DFT results

| Formula | Case | Theory | Remark | ΔEB(O 1s) with respect to the pristine-film O average [eV] |
|---|---|---|---|---|
| InGaZnO4 quenched into the amorphous state at 3 K ps⁻¹ | O atom (neighbours In at 2.08 Å (which has 5 O), In at 2.10 Å (4 O), In at 2.17 Å (6 O); 2.85 Å from the defect) at an O vacancy (charge 0; the missing O was bonded to 1 In, 1 Ga and 2 Zn; nearest metals Ga at 1.7 Å, Zn at 1.7 Å, In at 2.6 Å, Zn at 2.8 Å and Ga at 3.7 Å) | HSE06 ΔSCF on r²SCAN geometries | not checked against measurements; a learned potential made the glass | -0.50 |